DFT results

ordered CsLiSe0.25S0.75 (Cm) was studied in hybrid DFT (HSE06) (remark: doubtful: the cell and its end members may not have kept one structure), where its E_mix (ref. CsLiSe and CsLiS, both Cmcm) equals 0.961 meV/atom.